Computed values

At the DFT-r2SCAN level, an In atom (neighbours O at 2.04, 2.06, 2.20 and 2.25 Å; nearest metal In at 3.26 Å; 2.31 Å from the defect) with the most spin in its sphere at an O vacancy (charge +1; the missing O was bonded to 3 In; nearest metals In at 2.1 Å, In at 2.3 Å, In at 2.5 Å, Ga at 3.2 Å and Zn at 3.6 Å) in amorphous InGaZnO4 of low density (4.75 g/cm³) (remark: a learned potential made the glass; it may ionize in a larger cell; this form is never the stable one in HSE06) shows a net s spin on the atom (in its PAW sphere) of 0.047 electrons, a net p spin on the atom (in its PAW sphere) of 0.006 electrons and a net d spin on the atom (in its PAW sphere) of 0.006 electrons.